Computed values

When CH2CCCH2CHC* → CH2CCCHCHC* + H* on Ir(211) is calculated with rev-vdW-DF2, the C-H separation at the saddle point for the dissociating bond is 1.51 Å, the absolute value of the transition-state imaginary frequency, frozen slab is 924 cm^-1, the q_Bader(ads) at the TS is -0.53 e and the zero-point energy contribution to the forward activation barrier is -0.20 eV.